Calculated properties

InAl2N3 (R3) / DFT-r2SCAN / lattice constant a: 5.622 Å / cell length c: 15.80 Å
CaFeNiAs$_2$ (I$\bar{4}$m2) / WC (remark: not the ground state; doubtful: it includes the strain energy of another functional's geometry) / E$_f$: -0.6 eV atom⁻¹
brownmillerite-type Sr$_2$MnGaO$_5$, neutral Cu in an interstitial position, supercell size: 36 atoms / DFT-r2SCAN / largest displacement magnitude among host-lattice atoms: 0.584 Å
ZrIBr (Cm) / PET-OMat-S+D3(BJ) (machine-learned potential) / bulk modulus K: 28 GPa